Computed values

DFT-LDA gives Cs₃Li₃Bi₂ in #166 a lowest optical phonon at the zone centre (negative if imaginary) of 32.50 cm⁻¹.